We ran DD-PBE0 on HSE06 geometries on the Fe-Ge pair (Fe_Ga–Ge_Ga) in beta-gallia (charge 0, spin 2, on the Ga site with 4 O at a mean 1.84 Å and the Ga site with 6 O at a mean 2.00 Å, about C1 symmetry, nucleus: O with 2 Ga at 1.79 to 1.90 Å and 1 Fe at 2.06 Å, 2.06 Å from the atom with the most spin) and found that its ¹⁷O A_iso is -11.4 MHz, its ¹⁷O anisotropic HFCC A_aniso (A∥ = A_iso + 2A_aniso) is -1.74 MHz, its ¹⁷O NQCC is -4.62 MHz and its integrated spin magnetization in the atom's Voronoi volume is 0.045 electrons.
We ran HISS on H_i near the SiO2/GaN(1-100) interface (site in a-SiO2 at 0.1 Å from interface no. 1, bound to 1 O in the +1 state and to 1 Si in the -1 state) (remark: one site in one model; shallow levels aren't counted; its depth differs with its charge) and found that its stable defect charge at EF − EV = 0, with EV that of GaN is 1 e and its charge state with the lowest formation energy for EF at the CBM of GaN is -1 e.
We ran HSE06 hybrid DFT on the Y-vacancy pair (Y_Hf–V_O) in monoclinic hafnium dioxide (energetically preferred configuration in each charge state) (remark: the supercell may bias an open shell's anisotropy; not checked against measurements) and found that its lowest principal elastic dipole moment at charge 0 (positive sign: defect expands the lattice) is 3.7 eV, its intermediate eigenvalue of the elastic dipole tensor in charge state 0 (positive for lattice expansion) is 4.5 eV and its largest principal value of the elastic dipole tensor in charge state 0 (positive for lattice expansion) is 8.1 eV.
When randomly distributed Si vacancies in cobalt disilicide in Fm-3m (Mott two-current model, 12.1 in every 100 lattice sites, equivalent to 18% of Si sites, spins initialized ferromagnetically, lattice vibrations neglected, direction-averaged) is calculated with LDA + Kubo-Greenwood on PBEsol geometries (remark: spin mixing could raise it; the true value may be far higher, owing to localization; the lattice partly rebuilt itself on relaxing; a cell changed shape, which a film might not allow; not fully relaxed), the ρ_res is 261 μΩ·cm and the residual resistivity per unit defect concentration is 22 μΩ cm per % of sites.
When an ordered monolayer of the carboxylic acid C12H25NO2 (R-COOH → RCOO* + ½ H2, R = 11-aminoundecyl) on bare TiN(100) (3.2 molecules per nm², 2 per cell) is calculated with optB88-vdW on rev-vdW-DF2 geometries (remark: not checked against measurements), the grafting energy per molecule from the vapour onto the ungrafted surface (favourable when negative) is -3.71 eV.
We ran HSE06 on r2SCAN geometries on an O atom (bonded to 3 In; 3.79 Å from the defect) at an O vacancy with one H 3.7 Å away (charge -1; as H on metal; the missing O was bonded to 3 In; the metals nearest to the vacant site are In at 1.9 Å, In at 2.0 Å, In at 2.4 Å, In at 2.7 Å and Zn at 4.0 Å) in amorphous In-Zn oxide (In:Zn = 5:1) (remark: such values missed their lab check; a learned potential made the glass; the structure isn't a minimum in HSE06; it may ionize in a larger cell; metals trap two of the electrons, and in HSE06 such forms are almost never as stable as charge +1) and found that its nuclear quadrupole coupling constant C_Q of ¹⁷O is 7.63 MHz.
When the transition state for aqueous cleavage of the Zr-O bond in the Zr(OH)3-OZr(OH)3 cluster model of ZrO2 by OH⁻ (1 further explicit water, etchant at 1 mol/L, hydrolysis; at this point: Zr-O breaks) is calculated with ωB97M-V/SMD//B3LYP-D4, the WBI of the Zr–O bond to the leaving group is 0.05, the intrinsic atomic orbital partial charge on the central zirconium atom is 1.80 e and the IAO charge on the leaving O is -0.89 e.
When the reaction H2O(g) → OH* + H* (dissociative adsorption) at the two atoms of one dimer (bare Ge and bare Ge) on chlorine-passivated (2×1) reconstruction of the germanium (001) surface, outside the reaction site (surface supercell of 2.56 nm²) is calculated with RPBE//r2SCAN+rVV10 (remark: r2SCAN+rVV10 missed its lab check on barriers), the activation barrier relative to the adsorbed state is 1.29 eV, the relative energy of the transition state (zero = separated reactants) is 0.61 eV and the reverse barrier is 1.30 eV.